{"compound": "potassium metasilicate (K2SiO3)", "space_group": "P2_1/c, no. 14", "method": "r2SCAN meta-GGA", "average QTAIM charge of K [e]": 0.85, "average QTAIM charge of Si [e]": 3.29, "average QTAIM charge of O [e]": -1.67}
{"compound": "terbium metaborate (TbB3O6)", "space_group": "Pbcn, no. 60", "method": "r2SCAN meta-GGA", "average QTAIM charge of Tb [e]": 2.32, "average QTAIM charge of B [e]": 2.44, "average QTAIM charge of O [e]": -1.61}
{"compound": "Ti3Nb", "space_group": "I4/mmm, no. 139", "method": "r2SCAN meta-GGA", "average QTAIM charge of Ti [e]": 0.49, "average QTAIM charge of Nb [e]": -1.47}
{"compound": "GaSF", "space_group": "Pnnm, no. 58", "method": "r2SCAN+rVV10", "average QTAIM charge of Ga [e]": 1.55, "average QTAIM charge of S [e]": -0.80, "average QTAIM charge of F [e]": -0.75}
{"compound": "CaFe3F9", "space_group": "P21/m", "method": "r2SCAN+U", "average QTAIM charge of Ca [e]": 1.71, "average QTAIM charge of Fe [e]": 1.79, "average QTAIM charge of F [e]": -0.79}
{"compound": "LaPt4B", "space_group": "P6/mmm, no. 191", "method": "r2SCAN meta-GGA", "average QTAIM charge of La [e]": 1.73, "average QTAIM charge of Pt [e]": -0.51, "average QTAIM charge of B [e]": 0.29}
{"compound": "ScRuAl", "space_group": "Imma, no. 74", "method": "r2SCAN meta-GGA", "average QTAIM charge of Sc [e]": 1.49, "average QTAIM charge of Ru [e]": -2.69, "average QTAIM charge of Al [e]": 1.20}
{"compound": "BaCaTiF7", "space_group": "P21/c", "method": "r2SCAN+U", "average QTAIM charge of Ba [e]": 1.76, "average QTAIM charge of Ca [e]": 1.69, "average QTAIM charge of Ti [e]": 2.19, "average QTAIM charge of F [e]": -0.81}
{"compound": "CeMgPt", "space_group": "P-62m, no. 189", "method": "r2SCAN meta-GGA", "average QTAIM charge of Ce [e]": 1.35, "average QTAIM charge of Mg [e]": 1.39, "average QTAIM charge of Pt [e]": -2.74}
{"compound": "SrPd9Ga2", "space_group": "I4_1/amd, no. 141", "method": "r2SCAN meta-GGA", "average QTAIM charge of Sr [e]": 1.45, "average QTAIM charge of Pd [e]": -0.31, "average QTAIM charge of Ga [e]": 0.67}
{"compound": "Co3Sn2S2", "space_group": "R-3m", "method": "r2SCAN meta-GGA", "average QTAIM charge of Co [e]": 0.08, "average QTAIM charge of Sn [e]": 0.66, "average QTAIM charge of S [e]": -0.78}
{"compound": "europium(III) oxybromide (EuOBr)", "space_group": "P4/nmm, no. 129", "method": "r2SCAN+rVV10", "average QTAIM charge of Eu [e]": 2.02, "average QTAIM charge of O [e]": -1.28, "average QTAIM charge of Br [e]": -0.74}
{"compound": "UCu2P2", "space_group": "P-3m1, no. 164", "method": "r2SCAN meta-GGA", "average QTAIM charge of U [e]": 1.69, "average QTAIM charge of Cu [e]": 0.26, "average QTAIM charge of P [e]": -1.11}
{"compound": "lanthanum orthoferrite (LaFeO3)", "space_group": "Imma, no. 74", "method": "r2SCAN+U", "average QTAIM charge of La [e]": 2.15, "average QTAIM charge of Fe [e]": 1.89, "average QTAIM charge of O [e]": -1.35}
{"compound": "La2Mg3Ag2", "space_group": "C2/m, no. 12", "method": "r2SCAN meta-GGA", "average QTAIM charge of La [e]": 1.21, "average QTAIM charge of Mg [e]": 0.54, "average QTAIM charge of Ag [e]": -2.01}
{"compound": "NdRh3Si2", "space_group": "P6/mmm, no. 191", "method": "r2SCAN meta-GGA", "average QTAIM charge of Nd [e]": 1.68, "average QTAIM charge of Rh [e]": -0.92, "average QTAIM charge of Si [e]": 0.54}
{"compound": "Li2GaAlTe4", "space_group": "I-4, no. 82", "method": "r2SCAN+rVV10", "average QTAIM charge of Li [e]": 0.87, "average QTAIM charge of Ga [e]": 0.75, "average QTAIM charge of Al [e]": 2.02, "average QTAIM charge of Te [e]": -1.13}
{"compound": "Ni6Pt5Ga", "space_group": "Immm, no. 71", "method": "r2SCAN meta-GGA", "average QTAIM charge of Ni [e]": 0.32, "average QTAIM charge of Pt [e]": -0.52, "average QTAIM charge of Ga [e]": 0.68}
{"compound": "MoRu2Zn", "space_group": "P4/mmm", "method": "r2SCAN meta-GGA", "average QTAIM charge of Mo [e]": 0.83, "average QTAIM charge of Ru [e]": -0.56, "average QTAIM charge of Zn [e]": 0.29}
{"compound": "RbLuZnS3", "space_group": "Cmcm, no. 63", "method": "r2SCAN+rVV10", "average QTAIM charge of Rb [e]": 0.83, "average QTAIM charge of Lu [e]": 1.99, "average QTAIM charge of Zn [e]": 0.85, "average QTAIM charge of S [e]": -1.23}
{"compound": "BaLuF5", "space_group": "C2/c, no. 15", "method": "r2SCAN meta-GGA", "average QTAIM charge of Ba [e]": 1.74, "average QTAIM charge of Lu [e]": 2.37, "average QTAIM charge of F [e]": -0.82}
{"compound": "Sc3NiPd", "space_group": "P21/m", "method": "r2SCAN meta-GGA", "average QTAIM charge of Sc [e]": 1.42, "average QTAIM charge of Ni [e]": -1.65, "average QTAIM charge of Pd [e]": -2.61}
{"compound": "HfSiS", "space_group": "P4/nmm", "method": "r2SCAN meta-GGA", "average QTAIM charge of Hf [e]": 1.85, "average QTAIM charge of Si [e]": -0.63, "average QTAIM charge of S [e]": -1.22}
{"compound": "Cs2CaHgCl6", "space_group": "Fm-3m, no. 225", "method": "r2SCAN+rVV10", "average QTAIM charge of Cs [e]": 0.88, "average QTAIM charge of Ca [e]": 1.58, "average QTAIM charge of Hg [e]": 1.00, "average QTAIM charge of Cl [e]": -0.72}
{"compound": "K2Na4Ge2O7", "space_group": "P2_1, no. 4", "method": "r2SCAN meta-GGA", "average QTAIM charge of K [e]": 0.84, "average QTAIM charge of Na [e]": 0.87, "average QTAIM charge of Ge [e]": 2.37, "average QTAIM charge of O [e]": -1.41}
{"compound": "double perovskite barium nickel tungstate", "method": "r2SCAN+U", "average QTAIM charge of Ba [e]": 1.60, "average QTAIM charge of Ni [e]": 1.38, "average QTAIM charge of W [e]": 3.13, "average QTAIM charge of O [e]": -1.29}
{"compound": "CaZrAs2", "space_group": "R-3m, no. 166", "method": "r2SCAN meta-GGA", "average QTAIM charge of Ca [e]": 1.41, "average QTAIM charge of Zr [e]": 1.84, "average QTAIM charge of As [e]": -1.63}
{"compound": "SrBi2TiO6", "space_group": "R3, no. 146", "method": "r2SCAN meta-GGA", "average QTAIM charge of Sr [e]": 1.60, "average QTAIM charge of Bi [e]": 1.90, "average QTAIM charge of Ti [e]": 2.30, "average QTAIM charge of O [e]": -1.28}
{"compound": "MnRhO4", "space_group": "Cmmm, no. 65", "method": "r2SCAN+U", "average QTAIM charge of Mn [e]": 2.04, "average QTAIM charge of Rh [e]": 1.73, "average QTAIM charge of O [e]": -0.94}
{"compound": "IrPd2Pt", "space_group": "P4mm, no. 99", "method": "r2SCAN meta-GGA", "average QTAIM charge of Ir [e]": 0.08, "average QTAIM charge of Pd [e]": 0.01, "average QTAIM charge of Pt [e]": -0.11}
{"compound": "MgTi5Mn4", "space_group": "P4/mmm, no. 123", "method": "r2SCAN meta-GGA", "average QTAIM charge of Ti [e]": 0.96, "average QTAIM charge of Mn [e]": -1.35}
{"compound": "CaMg2Al6O12", "space_group": "P-6, no. 174", "method": "r2SCAN meta-GGA", "average QTAIM charge of Ca [e]": 1.56, "average QTAIM charge of Mg [e]": 1.76, "average QTAIM charge of Al [e]": 2.58, "average QTAIM charge of O [e]": -1.72}